{"formula": "a-SiO2 with 4.1 surface OH sites per nm²", "case": "band of the umbrella of CH3 bonded to Si (mixed with the twist of CH2 bonded to C and N; 3 modes per cell) at the reacting site after the step O-H* + SiMe3(NC4H8) → O-SiMe2(NC4H8)* + CH4, computational cell 1.5 nm² in area", "xc": "r2SCAN+rVV10", "remark": "one small patch, and a learned potential made the glass; the product may have lower forms", "share of the assigned vibration in the band [%]": 65}
{"formula": "AlN(10-10) passivated with one NH2 group on every outermost Al and one H atom on every outermost N", "case": "band of the bend of NH bonded to Al and Hf (mixed with the bend of NH bonded to three Al; the higher in wavenumber of 2 such; one mode per cell) at the reacting site before the step N-H* + N-Hf(NH2)3* → (N)2Hf(NH2)2* + NH3 (earlier: HfCl4 binds at N-H and loses Cl as HCl, then NH3 replaces the grafted group's Cl with NH2, releasing HCl (three times)), computational cell 0.9 nm² in area", "xc": "r2SCAN+rVV10", "share of the assigned vibration in the band [%]": 35}
{"formula": "H-terminated Si(100)-(2×1) (one H per dimer atom)", "case": "band of the rock of BH2 bonded to B (mixed with the wag of H bonded to two B; one mode per cell) at the reacting site after the step Si-H* + B2H6 → Si-B2H5* + H2, computational cell 1.2 nm² in area", "xc": "r2SCAN+rVV10", "remark": "the product may have lower forms", "share of the assigned vibration in the band [%]": 67}
{"formula": "β-Si3N4(0001) with 6.0 OH and 6.0 NH per nm²", "case": "band of the rock of CH3 bonded to N (mixed with the antisymmetric deformation of CH3 bonded to N; the highest in wavenumber of 3 such; 3 modes per cell) at the reacting site after the step O-H* + Hf(NMe2)4 → O-Hf(NMe2)3* + HNMe2, 1.5 nm² cell", "xc": "r2SCAN+rVV10", "remark": "the product may have lower forms", "share of the assigned vibration in the band [%]": 60}
{"formula": "hydroxylated monoclinic HfO2(001) (bridging OH density 7.6 nm⁻²)", "case": "band of the Hf-O stretch of O bonded to two Hf (mixed with the antisymmetric Hf-O stretch of O bonded to three Hf; skeletal bend at Hf bonded to Cl and four O; one mode per cell) at the reacting site after the step O-H* + (O)2HfCl2* → (O)3HfCl* + HCl (earlier: HfCl4 binds at O-H and loses Cl as HCl, then the grafted group loses Cl as HCl to another O-H; one surface proton had also moved), computational cell 1.1 nm² in area", "xc": "r2SCAN+rVV10", "remark": "the product may have lower forms; less sure, as it couples to atoms that were held", "share of the assigned vibration in the band [%]": 44}
{"formula": "bare Mo(110)", "case": "band of the wag of CH2 bonded to C and three Mo (one mode per cell) at the reacting site before the step Et* → CH2=CH2* + H* (earlier: Et is adsorbed alone), 1.1 nm² cell", "xc": "r2SCAN+rVV10", "share of the assigned vibration in the band [%]": 73}
{"formula": "uncovered (0001) face of ruthenium", "case": "band of the bend of CH bonded to two C and Ru (mixed with the C-C stretch of CH bonded to two C and Ru; the 3rd highest in wavenumber of 6 such; 3 modes per cell) at the reacting site after the step RuCp2 → C10H9Ru* + H* (RuCp2 dissociates at a C-H bond of a ring), computational cell 1.0 nm² in area", "xc": "r2SCAN+rVV10", "remark": "the product may have lower forms", "share of the assigned vibration in the band [%]": 77}
{"formula": "Ge(100)-(2×1), with one H on each dimer atom", "case": "band of the rock of CH3 bonded to N (mixed with the rock of CH3 bonded to C; rock of CH2 bonded to C and N; the higher in wavenumber of 2 such; one mode per cell) at the reacting site after the step Ge-H* + Hf(NEtMe)4 → Ge-NEtMe* + HfH(NEtMe)3, 1.3 nm² cell", "xc": "r2SCAN+rVV10", "remark": "the product may have lower forms", "share of the assigned vibration in the band [%]": 38}
{"formula": "uncovered (111) face of rhodium", "case": "band of the up-and-down vibration of H bonded to three Rh (one mode per cell) at the reacting site before the step NMe2* + H* → HNMe2 (earlier: HNMe2 dissociates at a bond to H), computational cell 1.0 nm² in area", "xc": "r2SCAN+rVV10", "share of the assigned vibration in the band [%]": 79}
{"formula": "uncovered (110) face of tungsten", "case": "band of the rock of CH3 bonded to C (mixed with the C-C stretch of CH3 bonded to C; the lower in wavenumber of 2 such; one mode per cell) at the reacting site after the step EtSH → SEt* + H* (EtSH dissociates at a bond to H), computational cell 1.1 nm² in area", "xc": "r2SCAN+rVV10", "remark": "the product may have lower forms", "share of the assigned vibration in the band [%]": 48}
{"formula": "uncovered (111) face of copper", "case": "band of the umbrella of CH3 bonded to N (mixed with the antisymmetric deformation of CH3 bonded to Si; 2 modes per cell) at the reacting site after the step SiMe3(NMe2) → SiMe3* + NMe2*, computational cell 0.9 nm² in area", "xc": "r2SCAN+rVV10", "remark": "the product may have lower forms", "share of the assigned vibration in the band [%]": 64}
{"formula": "uncovered (111) face of aluminum", "case": "band of the bend of CH bonded to two C and Ru (mixed with the C-C stretch of CH bonded to two C and Ru; the 4th highest in wavenumber of 6 such; 2 modes per cell) at the reacting site after the step RuCp2 → Ru(C5H5)* + C5H5*, computational cell 1.1 nm² in area", "xc": "r2SCAN+rVV10", "remark": "the product may have lower forms", "share of the assigned vibration in the band [%]": 50}